PET-OMat-S (machine-learned potential) gives a bismuth substitutional on arsenic in rock-salt InAs (1 in 16) a substitutional energy of 0.4 eV.
r²SCAN+D3(BJ)+SOC predicts that an yttrium substitutional on hafnium in Hf1 Se3 (space group No. 11) (1 in 8) (remark: doubtful: it includes the strain energy of another functional's geometry) has a substitutional energy of -0.3 eV.
SevenNet-0 (machine-learned potential) gives N substituting for O in AgZn2AlO4 (space group I-42m) (1 in 20) a substitutional energy of 3.8 eV.
PBEsol predicts that an aluminum substitutional on silicon in β-ZrSi (space group No. 63) (1 in 12) has a substitutional energy of 0.9 eV.
r²SCAN+rVV10 gives a lead substitutional on indium (next to 4 As) in Al5 As5 In2 P2 (space group No. 8) (1 in 6) a substitutional energy of 1.7 eV.
PBEsol predicts that a zinc substitutional on silver in Ag1 Al1 Co2 (space group No. 187) (1 in 9) has a substitutional energy of -0.9 eV.
r²SCAN+D3(BJ) predicts that a boron substitutional on silicon in modified spinel Zn2SiO4 (1 in 4) has a substitutional energy of 4.2 eV.
optB88-vdW gives Lu substituting for Sb (site 1 of 2) in hexagonal GeSb4Te7 (space group P-3m1) (1 in 12) (remark: doubtful: it includes the strain energy of another functional's geometry) a substitutional energy of -3.0 eV.
LDA predicts that a chlorine substitutional on oxygen (site 1 of 3) in Ga2 O4 Sn1 (space group No. 40) (1 in 24) (remark: doubtful: it includes the strain energy of another functional's geometry) has a substitutional energy of 3.7 eV.
r2SCAN gives an yttrium substitutional on lanthanum (3-fold site) in B2 C1 La1 (space group No. 166) (1 in 6) a substitutional energy of -0.3 eV.
PBEsol gives a hafnium substitutional on niobium in Al5 Nb1 Rh4 (space group No. 123) (1 in 4) a substitutional energy of -0.4 eV.
r2SCAN predicts that a scandium substitutional on gadolinium (site 1 of 3) in monoclinic Gd2O3 (1 in 12) (remark: doubtful: it includes the strain energy of another functional's geometry) has a substitutional energy of 0.3 eV.
SG4 predicts that a silver substitutional on niobium (7-fold site) in Nb5 Se4 (space group No. 87) (1 in 15) has a substitutional energy of 1.7 eV.
HSE06 predicts that a hafnium substitutional on zirconium in Al1 C2 Ta2 Zr1 (space group No. 194) (1 in 8) (remark: doubtful: it includes the strain energy of another functional's geometry) has a substitutional energy of 0.0 eV.
HSE06 gives C substituting for P (site 1 of 2) in In2NP (space group P3m1) (1 in 8) (remark: doubtful: it includes the strain energy of another functional's geometry) a substitutional energy of 2.8 eV.
MACE-MPA-0 (machine-learned potential) gives Sb substituting for S in Rb2Cu2STe (space group Amm2) (1 in 6) a substitutional energy of 1.9 eV.
r2SCAN predicts that Ga substituting for Al (site 3 of 3) in SrAl12 (space group C2/m) (1 in 24) has a substitutional energy of 0.0 eV.
rev-vdW-DF2 gives an indium substitutional on palladium (8-fold site) in Ca1 Pd3 Sb4 Sr2 (space group No. 21) (1 in 9) (remark: doubtful: it includes the strain energy of another functional's geometry) a substitutional energy of 0.3 eV.
vdW-DF2 predicts that K substituting for Ti in C15 TiCo2 (space group Fd-3m) (1 in 8) has a substitutional energy of 4.0 eV.
HSE06 gives an antimony substitutional on bismuth in Au7 Bi1 (space group No. 225) (1 in 4) a substitutional energy of -0.2 eV.
optB88-vdW predicts that W substituting for Zr in Hf3ZrRh2 (space group P4mm) (1 in 4) (remark: doubtful: it includes the strain energy of another functional's geometry) has a substitutional energy of 1.1 eV.
PBEsol gives a zinc substitutional on indium in Au3 Ca2 Ga4 In1 (space group No. 115) (1 in 4) a substitutional energy of 0.0 eV.
PBEsol gives a barium substitutional on rubidium (next to 4 Au and 2 Br) in Au1 Br2 Rb3 (space group No. 139) (1 in 15) (remark: doubtful) a substitutional energy of -0.6 eV.
r²SCAN+SOC predicts that a gallium substitutional on lead (site 1 of 6) in Pb6 S1 Se3 Te2 (space group No. 25) (1 in 24) (remark: doubtful: it includes the strain energy of another functional's geometry) has a substitutional energy of 0.6 eV.
r²SCAN+rVV10 predicts that a chlorine substitutional on oxygen (site 3 of 3) in N1 O3 Sc3 (space group No. 11) (1 in 12) has a substitutional energy of 4.7 eV.
MACE-MPA-0 (machine-learned potential) gives Cd substituting for Bi in Nb3Bi (space group Pm-3n) (1 in 8) a substitutional energy of 0.7 eV.
WC gives an arsenic substitutional on nitrogen in C1 Hf4 N4 Ti1 (space group No. 87) (1 in 16) (remark: doubtful: it includes the strain energy of another functional's geometry) a substitutional energy of 5.7 eV.
mBEEF gives an oxygen substitutional on fluorine (site 1 of 2) in Ba2 Cd1 F2 Se2 (space group No. 115) (1 in 8) (remark: doubtful: it includes the strain energy of another functional's geometry) a substitutional energy of 3.4 eV.
N12 gives a vanadium substitutional on niobium (site 1 of 3) in Al2 C2 Mo1 Nb3 (space group No. 156) (1 in 12) a substitutional energy of 0.3 eV.
r²SCAN+D3(BJ)-ATM gives a hafnium substitutional on titanium (site 2 of 2) in Ca3 La1 O12 Ti4 (space group No. 6) (1 in 8) (remark: doubtful: it includes the strain energy of another functional's geometry) a substitutional energy of -0.6 eV.
GAM predicts that a molybdenum substitutional on tantalum in Ge1 Ta1 W1 (space group No. 157) (1 in 9) (remark: doubtful: it includes the strain energy of another functional's geometry) has a substitutional energy of 0.8 eV.
r²SCAN+D3(BJ) predicts that a silicon substitutional on indium (next to 4 P) in As4 Ga3 In3 P2 (space group No. 156) (1 in 9) (remark: doubtful: it includes the strain energy of another functional's geometry) has a substitutional energy of 1.1 eV.